Compound & Space group & Functional & Calculated band-gap energy [eV] & experimental value \\
\hline
Ag2S & P43212 & GGA-PBEsol & 0.00 & Ag2S (α, acanthite, P21/c): band gap = 0.9 eV (300 K, direct) \\